First-principles data

According to SCAN, Rh₆CaBaGe₄ in P6/mmm, no. 191 has a calculated band gap Eg of 0.00 eV.
According to r²SCAN, the (100) face of SnAgPd₄ in C2/m, no. 12 (film 8.4 angstroms in thickness) has a calculated band gap Eg of 0.00 eV.
According to GGA-PBEsol, Al₆AsSb₅ in C2, no. 5 has a calculated band gap Eg of 1.03 eV.
At the GGA-PBEsol level, the (110) face of PdPtHfMg in F4̄3m, no. 216 (film 9.1 angstroms in thickness) shows a calculated band gap Eg of 0.00 eV.
At the vdW-DF2 level, a (110)-cut slab of ZnSrBa₂ (t ≈ 8 Å, outermost Ba atoms replaced with Ca) shows a calculated band gap Eg of 0.00 eV.
According to HSE06, the (100) face of Al₂Ni₂Y in I4/mmm, no. 139 (film 3.9 angstroms in thickness) has a calculated band gap Eg of 0.00 eV.
At the HSE06 level, SnBaS₃ in Pnma, no. 62 shows a calculated band gap Eg of 1.77 eV.
At the r²SCAN level, BeCdSe2 in I-42d shows a calculated band gap Eg of 2.32 eV.
At the HSE06 level, CoVSi in R3̄m, no. 166 shows a calculated band gap Eg of 0.56 eV.
According to HISS, the (101) surface of Ta3WMo2 in P4/mmm (9.1 Å film) has a calculated band gap Eg of 0.00 eV.
According to r²SCAN+D3(BJ), the (112̄0) face of PtSrBa in P3m1, no. 156 (film 6.6 angstroms in thickness) has a calculated band gap Eg of 0.00 eV.
At the rMS-RPBEl level, the (101̄0) face of Sn₂Al₃CoY₃ in P6̄2m, no. 189 (film 12.4 angstroms in thickness) shows a calculated band gap Eg of 0.00 eV.